First-principles data

When an O atom (bonded to 2 In, 1 Ga and 1 Zn at 1.89 to 2.30 Å) in a-In–Ga–Zn–O with cation ratio In:Ga:Zn = 2:1:3 (quenched structure 6, no defects) is calculated with HSE06 on r2SCAN geometries (remark: such values missed their lab check; a learned potential made the glass), the ¹⁷O C_Q is -2.14 MHz.
We ran r²SCAN on an O atom (bonded to 1 In and 2 Ga; 2.84 Å from the defect) at an O vacancy holding one H (charge +1; as H on metal; the missing O was bonded to 1 In and 3 Ga; nearest metals Ga at 1.9 Å, Ga at 2.1 Å, Ga at 2.5 Å, In at 2.5 Å and Ga at 3.2 Å) in a-In–Ga–Zn–O with cation ratio In:Ga:Zn = 1:4:1 (remark: such values missed their lab check; a learned potential made the glass) and found that its ¹⁷O C_Q is 5.46 MHz and its quadrupolar asymmetry parameter η$_Q$ is 0.58.
When an O atom (bonded to 3 Ga; 2.84 Å from the defect) at an O vacancy holding one H (charge +1; as H on metal; the missing O was bonded to 1 Ga and 3 Zn; nearest metals Ga at 1.8 Å, Zn at 2.0 Å, Zn at 2.3 Å, Zn at 2.8 Å and Ga at 3.4 Å) in a-In–Ga–Zn–O with cation ratio In:Ga:Zn = 1:3:6 is calculated with r²SCAN (remark: such values missed their lab check; a learned potential made the glass), the ¹⁷O C_Q is 4.32 MHz and the quadrupolar asymmetry parameter η$_Q$ is 0.56.
When an O atom (bonded to 1 Ga and 3 Zn; 3.96 Å from the defect) at an O vacancy holding one H (charge -1; as H on metal; the missing O was bonded to 1 Ga and 3 Zn; nearest metals Zn at 1.6 Å, Zn at 1.8 Å, Ga at 1.9 Å, Zn at 2.0 Å and In at 3.4 Å) in amorphous InGaZnO4 is calculated with HSE06 on r2SCAN geometries (remark: such values missed their lab check; a learned potential made the glass; metals trap two of the electrons, and in HSE06 such forms are almost never as stable as charge +1), the ¹⁷O C_Q is -2.88 MHz.
When an O atom (bonded to 2 In and 1 Ga; 3.23 Å from the defect) at an O vacancy (charge +2; the missing O was bonded to 2 In and 2 Zn; nearest metals Zn at 1.8 Å, Zn at 2.0 Å, In at 2.4 Å, In at 2.4 Å and Ga at 3.1 Å) in a-In–Ga–Zn–O with cation ratio In:Ga:Zn = 5:1:3 is calculated with r²SCAN (remark: such values missed their lab check; a learned potential made the glass; includes a lasting rearrangement of the glass), the ¹⁷O C_Q is 4.48 MHz and the quadrupolar asymmetry parameter η$_Q$ is 0.26.
We ran r²SCAN on an O atom (bonded to 3 In and 1 Zn at 2.05 to 2.40 Å) in amorphous In-Zn oxide (In:Zn = 1:1) (defect-free, quenched sample 5) (remark: such values missed their lab check; a learned potential made the glass) and found that its ¹⁷O C_Q is 3.82 MHz and its quadrupolar asymmetry parameter η$_Q$ is 0.53.
When an O atom (bonded to 3 Ga; 2.70 Å from the defect) at an O vacancy holding one H (charge +1; as H on metal; the missing O was bonded to 3 Ga; nearest metals Ga at 1.8 Å, Ga at 1.9 Å, Ga at 2.2 Å, Ga at 3.6 Å and Ga at 3.8 Å) in indium gallium oxide (amorphous, 1 In per 5 Ga) is calculated with r²SCAN (remark: such values missed their lab check; a learned potential made the glass), the ¹⁷O C_Q is 5.97 MHz and the quadrupolar asymmetry parameter η$_Q$ is 0.51.
We ran HSE06 on r2SCAN geometries on an O atom (bonded to 2 In and 1 Zn; to 3 In without the defect; 2.20 Å from the defect) at an O vacancy holding one H (charge +1; as H on metal; the missing O was bonded to 1 In and 3 Zn; nearest metals In at 1.8 Å, Zn at 2.1 Å, Zn at 2.2 Å, Zn at 2.2 Å and In at 3.3 Å) in indium zinc oxide (amorphous, 1 In per 3 Zn) (remark: such values missed their lab check; a learned potential made the glass) and found that its ¹⁷O C_Q is 3.72 MHz.
We ran HSE06 on r2SCAN geometries on an O atom (bonded to 2 In, 1 Ga and 1 Zn at 1.97 to 2.26 Å) in a-In–Ga–Zn–O with cation ratio In:Ga:Zn = 4:1:1 (quenched structure 7, no defects) (remark: such values missed their lab check; a learned potential made the glass) and found that its ¹⁷O C_Q is 3.11 MHz.
When an O atom (bonded to 1 In and 2 Zn; to 1 In and 3 Zn without the defect; 2.39 Å from the defect) at an O vacancy holding two H (charge +2; as one H on metal and a hydroxyl; the missing O was bonded to 1 In and 2 Zn; nearest metals Zn at 1.7 Å, In at 2.1 Å, Zn at 2.5 Å, In at 3.4 Å and In at 3.5 Å) in indium zinc oxide (amorphous, 2 In per 1 Zn) is calculated with r²SCAN (remark: such values missed their lab check; a learned potential made the glass), the ¹⁷O C_Q is 3.71 MHz and the quadrupolar asymmetry parameter η$_Q$ is 0.89.
We ran LAK on r2SCAN geometries on an O atom (bonded to 3 In and 1 Ga; to 2 In and 1 Ga without the defect; 2.91 Å from the defect) at an O vacancy holding one H (charge +1; as H on metal; the missing O was bonded to 1 In and 2 Ga; nearest metals In at 1.6 Å, Ga at 1.9 Å, Ga at 3.2 Å, In at 3.2 Å and Ga at 3.3 Å) in indium gallium oxide (amorphous, 2 In per 1 Ga) (remark: such values missed their lab check; a learned potential made the glass; includes a lasting rearrangement of the glass) and found that its ¹⁷O C_Q is 2.19 MHz.
We ran r²SCAN on an O atom (bonded to 3 Ga; 3.51 Å from the defect) at an O vacancy (charge +2; the missing O was bonded to 3 Ga; nearest metals Ga at 2.1 Å, Ga at 2.2 Å, Ga at 3.0 Å, Ga at 3.1 Å and Ga at 3.3 Å) in Ga$_2$O$_3$ (amorphous) (remark: such values missed their lab check; a learned potential made the glass) and found that its ¹⁷O C_Q is 6.01 MHz and its quadrupolar asymmetry parameter η$_Q$ is 0.35.
When an O atom (bonded to 3 Ga at 1.84 to 2.22 Å) in gallium zinc oxide (amorphous, 2 Ga per 1 Zn) (quenched structure 3, no defects) is calculated with r²SCAN (remark: such values missed their lab check; a learned potential made the glass), the ¹⁷O C_Q is 5.73 MHz and the quadrupolar asymmetry parameter η$_Q$ is 0.73.
We ran r²SCAN on an O atom (bonded to 1 In and 3 Zn at 1.87 to 2.16 Å) in a-In–Ga–Zn–O with cation ratio In:Ga:Zn = 1:1:2 (quenched structure 7, no defects) (remark: such values missed their lab check; a learned potential made the glass) and found that its ¹⁷O C_Q is 2.07 MHz and its quadrupolar asymmetry parameter η$_Q$ is 0.60.
We ran LAK on r2SCAN geometries on an O atom (bonded to 3 In; 2.74 Å from the defect) at interstitial H (charge -1; as H on metal; nearest metals In at 1.8 Å, In at 2.1 Å, In at 2.8 Å, In at 3.1 Å and In at 3.2 Å) in indium zinc oxide (amorphous, 5 In per 1 Zn) (remark: such values missed their lab check; a learned potential made the glass; usually not the lowest form at this charge) and found that its ¹⁷O C_Q is 5.39 MHz.
We ran LAK on r2SCAN geometries on an O atom (bonded to 1 In and 2 Ga; 3.83 Å from the defect) at an O vacancy (charge +2; the missing O was bonded to 2 Ga and 1 Zn; nearest metals Ga at 1.9 Å, Zn at 2.3 Å, Ga at 2.6 Å, Zn at 3.2 Å and Zn at 3.2 Å) in a-In–Ga–Zn–O with cation ratio In:Ga:Zn = 1:2:1 (remark: such values missed their lab check; a learned potential made the glass) and found that its ¹⁷O C_Q is 4.72 MHz.
When an O atom (bonded to 3 In and 1 Zn at 2.13 to 2.33 Å) in indium zinc oxide (amorphous, 1 In per 2 Zn) (quenched structure 7, no defects) is calculated with r²SCAN (remark: such values missed their lab check; a learned potential made the glass), the ¹⁷O C_Q is -2.94 MHz and the quadrupolar asymmetry parameter η$_Q$ is 0.31.
We ran LAK on r2SCAN geometries on an O atom (bonded to 1 Ga and 2 Zn; to 2 Ga and 2 Zn without the defect; 3.56 Å from the defect) at an O vacancy (charge +2; the missing O was bonded to 1 In, 1 Ga and 1 Zn; nearest metals Zn at 2.7 Å, Zn at 2.7 Å, Ga at 2.8 Å, In at 3.1 Å and Ga at 3.6 Å) in amorphous In-Ga-Zn oxide (In:Ga:Zn = 2:1:2) (remark: such values missed their lab check; a learned potential made the glass; includes a lasting rearrangement of the glass) and found that its ¹⁷O C_Q is 3.76 MHz.
When an O atom (bonded to 4 In at 2.17 to 2.25 Å) in indium gallium oxide (amorphous, 3 In per 1 Ga) (quenched structure 7, no defects) is calculated with HSE06 on r2SCAN geometries (remark: such values missed their lab check; a learned potential made the glass; the sign means little, as η is near 1), the ¹⁷O C_Q is 1.58 MHz.
We ran HSE06 on r2SCAN geometries on an O atom (bonded to 1 Ga and 3 Zn; 3.80 Å from the defect) at an O vacancy (charge +2; the missing O was bonded to 1 Ga and 2 Zn; nearest metals Zn at 2.2 Å, Zn at 2.3 Å, Ga at 2.7 Å, Ga at 3.1 Å and Zn at 3.3 Å) in gallium zinc oxide (amorphous, 1 Ga per 5 Zn) (remark: such values missed their lab check; a learned potential made the glass; includes a lasting rearrangement of the glass) and found that its ¹⁷O C_Q is 2.60 MHz.
When an O atom (bonded to 1 In and 2 Ga at 1.82 to 2.11 Å) in indium gallium oxide (amorphous, 1 In per 2 Ga) (quenched structure 7, no defects) is calculated with HSE06 on r2SCAN geometries (remark: such values missed their lab check; a learned potential made the glass), the ¹⁷O C_Q is 6.24 MHz.
We ran r²SCAN on an O atom (bonded to 3 In and 1 Zn; 2.95 Å from the defect) at an O vacancy (charge +2; the missing O was bonded to 2 In and 1 Ga; nearest metals Ga at 1.7 Å, In at 2.1 Å, In at 2.3 Å, In at 3.2 Å and Ga at 3.3 Å) in a-In–Ga–Zn–O with cation ratio In:Ga:Zn = 3:1:1 (remark: such values missed their lab check; a learned potential made the glass) and found that its ¹⁷O C_Q is 1.10 MHz and its quadrupolar asymmetry parameter η$_Q$ is 0.77.
When an O atom (bonded to 1 In and 2 Ga; 2.84 Å from the defect) (the higher in coupling of 2 such) at an O vacancy holding two H (charge 0; as two H on metals; the missing O was bonded to 1 In and 2 Ga; nearest metals Ga at 1.8 Å, In at 2.2 Å, Ga at 2.4 Å, Ga at 3.4 Å and Ga at 3.8 Å) in amorphous In-Ga-Zn oxide (In:Ga:Zn = 2:3:1) is calculated with LAK on r2SCAN geometries (remark: such values missed their lab check; a learned potential made the glass), the ¹⁷O C_Q is 5.08 MHz.
We ran r²SCAN on an O atom (bonded to 1 Ga and 2 Zn; 1.72 Å from the defect) at interstitial H (charge -1; as a hydroxyl; nearest metals Ga at 2.4 Å, Ga at 2.5 Å, Zn at 2.8 Å, Ga at 2.8 Å and Zn at 3.3 Å) in gallium zinc oxide (amorphous, 1 Ga per 2 Zn) (remark: such values missed their lab check; a learned potential made the glass; it may ionize in a larger cell; metals trap two of the electrons, and in HSE06 such forms are almost never as stable as charge +1; includes a lasting rearrangement of the glass; the sign means little, as η is near 1) and found that its ¹⁷O C_Q is -2.76 MHz and its quadrupolar asymmetry parameter η$_Q$ is 0.90.